Within r²SCAN+rVV10, HfK2SrTe4 [P2/m] is found to have an electrons per atom (filled shells, K 3p) of 6.0, a band centre from the valence band top (filled shells, K 3p) of -14.21 eV, an electrons per atom (filled shells, Hf 5d) of 2.6, an electrons per atom (filled shells, Te 5s) of 1.8, a band centre from the valence band top (filled shells, Te 5s) of -10.45 eV and an electrons per atom (filled shells, Te 5p) of 5.0.
Ti2In [Cmcm] was studied in r²SCAN, where its resistivity times mean free path along worst axis equals 46.5 ×10⁻¹⁶ Ω m².
Ru4SbZr3 [R-3m] was studied in r²SCAN, where its states at the Fermi level per eV per atom of its element (Zr 4d) equals 0.34, its states at the Fermi level per eV per atom of its element (Ru 4d) equals 0.72, its states at the Fermi level per eV per atom of its element (Sb 5s) equals 0.020 and its states at the Fermi level per eV per atom of its element (Sb 5p) equals 0.37.
Within r²SCAN, TiIr2Ga2 [Pmmn] is found to have an interband ε2 (3 eV) of 18 and an interband ε2 (5 eV) of 10.